Compound  System  Theory  Remark  out-of-plane IR intensity per cell [km/mol]
β-Si₃N₄(0001) surface terminated with 6.0 NH₂ and 6.0 NH per nm²  band of the scissor of CH2 bonded to C and N (mixed with the antisymmetric deformation of CH3 bonded to N; 2 modes per cell) at the reacting site after the step N-H* + Hf(NEtMe)4 → N-Hf(NEtMe)3* + HNEtMe, computational cell 1.5 nm² in area  rev-vdW-DF2  not checked against measurements; the product may have lower forms  0.2
dimerized Si(100) slab (2×1 reconstruction, one terminal H per dimer atom)  band of the antisymmetric C-H stretch of CH3 bonded to C (6 modes per cell) at the reacting site after the step Si-H* + Hf(NEtMe)4 → Si-Hf(NEtMe)3* + HNEtMe, computational cell 1.2 nm² in area  r2SCAN+rVV10  not checked against measurements; this method's intensities are noisy on Si and Ge, and weak ones by twofold or more; the product may have lower forms  30